Calculated properties

According to r2SCAN+rVV10, an MFM capacitor at V = 0 (film: Pca21 ZrO2 (001), both electrodes: Mo (110)) (8 cation planes thick, bcc Mo strained to fit the film, abrupt single-domain model, polarization counted from cubic fluorite, with 1/2 F added for each outermost cation at its top interface, polarized away from the top interface) (remark: not checked against measurements; includes any change in the interface's reconstruction) has an energy change from the stoichiometric interface (relative to F2 at 0 K, uncorrected) of -4.25 eV per F added.